According to HSE06-D3(BJ) on r²SCAN+rVV10 geometries, a parallel bilayer of BN in Ab Ab stacking (8 GPa out-of-plane compression, bottom-to-top site notation, anions capitalized) (remark: not checked against measurements; sensitive to the layer spacing, which this method didn't relax) has an energy (enthalpy) relative to Ab Bc stacking of 91.10 meV per unit cell.